Computed values

Task: estimate the SevenNet-l3i5 (machine-learned potential) result for the (101) face of Ba₂Zn in I4/mcm, #140 (film thickness 13.7 Å).
Answer: surface energy σ 0.19 J/m2

Task: estimate the r²SCAN+SOC result for the (110) face of Ag₃Cu in P4/mmm, #123 (film thickness 8.0 Å).
Answer: surface energy σ 1.11 J/m2

Q: What does LDA give for the (101̄1) face of AlB2-type TiB₂ in P6/mmm, #191 (film thickness 6.1 Å) (remark: doubtful: it includes the strain energy of another functional's geometry)?
A: The surface energy σ is 3.68 J/m2.

Q: What does SevenNet-l3i5 (machine-learned potential) give for the (100) face of AuCu₂NiSn₂ in C2/m, #12 (film thickness 13.0 Å)?
A: The surface energy σ is 0.52 J/m2.

Q: What does r2SCAN give for the (100) face of RhNi in I4₁/amd, #141 (film thickness 7.2 Å) (remark: doubtful: it includes the strain energy of another functional's geometry)?
A: The surface energy σ is 2.57 J/m2.

Task: estimate the PET-OMAD-S (machine-learned potential) result for the (11-20) surface of Hf4AuZnC2 in P-6m2 (4.9 Å film).
Answer: surface energy σ 2.18 J/m2

Task: estimate the r2SCAN result for the (10-10) surface of Mg3Y3Au2Cu in P-62m (6.5 Å film).
Answer: surface energy σ 1.29 J/m2

Task: estimate the r2SCAN result for the (112̄0) face of Ge₃C in R3̄m, #166 (film thickness 5.4 Å).
Answer: surface energy σ 0.62 J/m2

Task: estimate the r²SCAN+rVV10 result for the (101̄0) face of Zr₃Co₂PdAl₃ in P6̄2m, #189 (film thickness 18.0 Å).
Answer: surface energy σ 2.52 J/m2

Task: estimate the r²SCAN+rVV10 result for the (100) face of LaRhNiAl₂ in P4/nmm, #129 (film thickness 8.5 Å).
Answer: surface energy σ 1.70 J/m2

Task: estimate the r²SCAN+D4 result for the (010) face of Mg₂Cd₂STe₃ in Cm, #8 (film thickness 8.9 Å).
Answer: surface energy σ 0.41 J/m2

Q: What does TM give for the (001) face of Pd₂AsSe in P2₁/c, #14 (film thickness 14.2 Å) (remark: doubtful: it includes the strain energy of another functional's geometry)?
A: The surface energy σ is 1.03 J/m2.

Task: estimate the vdW-DF2 result for the (101) surface of SrNi2Ge2 in I4/mmm (7.6 Å film) (remark: doubtful: it includes the strain energy of another functional's geometry).
Answer: surface energy σ 0.68 J/m2

Q: What does MACE-MPA-0 (machine-learned potential) give for the (11-20) surface of AgAlSe2 in R-3m (3.7 Å film)?
A: The surface energy σ is 0.08 J/m2.

Q: What does PBEsol give for the (001) surface of SrIr4Ga2Ge4 in I-42m (13.4 Å film)?
A: The surface energy σ is 1.79 J/m2.

Task: estimate the PET-OMAD-S (machine-learned potential) result for the (110) face of La₂ScAg in P4mm, #99 (film thickness 20.1 Å).
Answer: surface energy σ 0.72 J/m2

Q: What does MS-B86bl give for the (11-20) surface of BaCu2Se2 in P-3m1 (6.3 Å film) (remark: doubtful: it includes the strain energy of another functional's geometry)?
A: The surface energy σ is 0.14 J/m2.

Task: estimate the AM05 result for the (010) face of PtSeTe in P2₁/m, #11 (film thickness 9.8 Å) (remark: doubtful: it includes the strain energy of another functional's geometry).
Answer: surface energy σ 0.93 J/m2

Task: estimate the HSE06 result for the (001) face of Zr₂O in P4₂/mnm, #136 (film thickness 9.8 Å) (remark: doubtful: it includes the strain energy of another functional's geometry).
Answer: surface energy σ 1.85 J/m2

Task: estimate the HSE06 result for the (110) surface of Y2PtIn in P4/mmm (5.0 Å film) (remark: doubtful: it includes the strain energy of another functional's geometry).
Answer: surface energy σ 0.95 J/m2

Q: What does PBEsol give for the (010) face of In₃BiTe in P2₁/m, #11 (film thickness 9.4 Å)?
A: The surface energy σ is 0.28 J/m2.

Task: estimate the rMS-RPBEl result for the (100) face of TaPd₃ in Pmmn, #59 (film thickness 6.8 Å) (remark: doubtful: it includes the strain energy of another functional's geometry).
Answer: surface energy σ 1.83 J/m2

Task: estimate the PBEsol result for the (10-10) surface of LaPt4Zn2Al in R-3m (4.9 Å film).
Answer: surface energy σ 1.43 J/m2

Q: What does mBEEF give for the (010) face of Ga₆P₂As₃Sb in Cm, #8 (film thickness 17.9 Å) (remark: doubtful: it includes the strain energy of another functional's geometry)?
A: The surface energy σ is 0.59 J/m2.

Task: estimate the r2SCAN result for the (110) face of MgHfZrAg in P4mm, #99 (film thickness 4.5 Å).
Answer: surface energy σ 1.48 J/m2

Q: What does PBEsol give for the (100) face of CaMgCu in P4/nmm, #129 (film thickness 16.9 Å)?
A: The surface energy σ is 0.83 J/m2.

Q: What does r2SCAN give for the (100) face of Ge₂STe in P2₁/m, #11 (film thickness 5.8 Å) (remark: doubtful: the cell's symmetry or starting geometry may have kept it from a lower structure)?
A: The surface energy σ is 0.12 J/m2.

Q: What does PET-OMat-S (machine-learned potential) give for the (101) surface of V5Pt4Ni in P4/mmm (10.5 Å film)?
A: The surface energy σ is 2.46 J/m2.

Task: estimate the r2SCAN result for the (100) face of ZrRu₂Si₂ in I4/mmm, #139 (film thickness 6.1 Å).
Answer: surface energy σ 2.53 J/m2

Q: What does r²SCAN+rVV10 give for the (110) face of WO₂ in Fm3̄m, #225 (film thickness 6.9 Å) (remark: doubtful: it includes the strain energy of another functional's geometry)?
A: The surface energy σ is 1.35 J/m2.

Q: What does HSE06 give for the (11-20) surface of PdAuCuSn2 in P3m1 (8.8 Å film) (remark: doubtful: it includes the strain energy of another functional's geometry)?
A: The surface energy σ is 0.73 J/m2.

Q: What does BEEF-vdW give for the (110) face of Au₃Ag₂ in P4/m, #83 (film thickness 18.0 Å) (remark: doubtful: it includes the strain energy of another functional's geometry)?
A: The surface energy σ is 0.92 J/m2.